DFT results

hexagonal BaNiAs [No. 194]; r²SCAN; site moments (Ni) 0.15 μB
RuP3O9 [P21/c]; r²SCAN; bulk over shear modulus 1.47; longitudinal sound speed 5.74 km/s; transverse sound speed 3.43 km/s; mean sound speed 3.80 km/s; Debye temperature 457 K; minimum lattice thermal conductivity 1.1 W/(m K)
triclinic SrInSe$_{2}$ [No. 1]; r2SCAN+rVV10; distance to the next valence band 0.46 eV
monoclinic CaIrO$_{4}$ [No. 7]; r²SCAN; distance to the next valence band of its spin 0.09 eV
monoclinic Y$_{6}$Pt$_{2}$N [No. 14]; r²SCAN; electrons outside the atoms per formula unit 0.41
Er2CoSi2 [C2/m]; r²SCAN; mean interband ε2 from 800 to 2500 nm 28
hexagonal ZrRuSi [No. 189]; r²SCAN; resistivity times mean free path along worst axis 42.5 ×10⁻¹⁶ Ω m²
hexagonal V$_{4}$AuGeC$_{2}$ [No. 187]; r²SCAN; permittivity at 633 nm (ε1) -4.4; permittivity at 633 nm (ε2) 25
MgCu5 [Cmmm]; r²SCAN; unscreened plasma energy of free electrons 8.37 eV; least unscreened plasma energy over polarisations 8.05 eV; lowest plasmon 9.87 eV; plasmonic quality −ε1/ε2 at 633 nm 2.8; sunlight absorbed by an opaque piece 19 %; daylight through a 10 nm film 48 %
FeNi5Rh4 [C2/m]; r²SCAN; magnetic moment 1.1 μB per atom
hexagonal AgCoO$_{2}$ [No. 194]; r2SCAN+U; field gradient Vzz (Co) -0.23 ×10²¹ V/m²; field gradient's asymmetry (Co) 0.00; quadrupole coupling size (Co) 2.35 MHz; highest NQR line (Co) 0.503 MHz
monoclinic YbNbF$_{7}$ [No. 11]; r²SCAN; nearest neighbours (Nb–F) 1.90 Å; nearest neighbours (Yb–F) 2.15 Å
tetragonal ordered Sr$_{0.2}$Ca$_{0.8}$Au [No. 123]; r²SCAN; bulk modulus 53 GPa
cubic TiRh$_{2}$Zn [No. 225]; r²SCAN; permittivity at 633 nm (ε1) 2.9; permittivity at 633 nm (ε2) 18
orthorhombic Y$_{2}$RhPtAl$_{4}$ [No. 38]; r²SCAN; colour CIELAB (L*) 78; colour CIELAB (a*) 0.00; colour CIELAB (b*) 5; colour CIELAB (C*) 5
cubic ScIr$_{2}$Ga [No. 225]; r²SCAN; permittivity at 633 nm (ε1) 5.6; permittivity at 633 nm (ε2) 29
rhombohedral LaAu$_{3}$Te$_{3}$ [No. 148]; r2SCAN+rVV10; states at the Fermi level per eV per atom of its element (La 5d) 0.007; states at the Fermi level per eV per atom of its element (La 4f) 0.010; states at the Fermi level per eV per atom of its element (Au 5d) 0.011; states at the Fermi level per eV per atom of its element (Te 5s) 0.002; states at the Fermi level per eV per atom of its element (Te 5p) 0.028
hexagonal Sc$_{3}$IrIn$_{3}$Sn$_{2}$ [No. 189]; r²SCAN; elastic constant (C11) 138 GPa; elastic constant (C12) 62.3 GPa; elastic constant (C13) 49.1 GPa; elastic constant (C33) 140 GPa; elastic constant (C44) 49.8 GPa
hexagonal RbV$_{3}$O$_{6}$(SeO$_{3}$)$_{2}$ [No. 173]; r2SCAN shifted to the HSE06 gap; onset of direct absorption at 1 per μm 4.18 eV; calculated onset above band gap 0.14 eV; onset of direct absorption at 10 per μm 4.52 eV; direct absorption at 589 nm 0.00 per μm; efficiency of an ideal solar cell 0.5 μm thick by direct absorption 0.0 %
monoclinic Pu$_{4}$Sb$_{2}$AsN$_{2}$ [No. 12]; r²SCAN; states at the Fermi level per eV per atom of its element (Pu 6d) 0.16; states at the Fermi level per eV per atom of its element (Pu 5f) 1.07; states at the Fermi level per eV per atom of its element (Sb 5s) 0.009; states at the Fermi level per eV per atom of its element (Sb 5p) 0.21; states at the Fermi level per eV per atom of its element (As 4s) 0.005; states at the Fermi level per eV per atom of its element (As 4p) 0.21
tetragonal Gd$_{2}$Pd$_{2}$Pb [No. 127]; r²SCAN; sizes of spin moments (with spin-orbit coupling, Gd) 7.04 μB
cubic Yb$_{3}$SbBr$_{3}$ [No. 221]; r2SCAN+rVV10; sunlight absorbed by an opaque piece 80 %; daylight through a 10 nm film 70 %; mean interband ε2 from 800 to 2500 nm 5.1
orthorhombic La$_{2}$(CN$_{2}$)NBr [No. 65]; HSE; calculated band gap 2.6 eV
Sr2NiO3Cl [P4/nmm]; r2SCAN+U; quadrupole coupling size (Cl) 1.13 MHz; highest NQR line (Cl) 0.566 MHz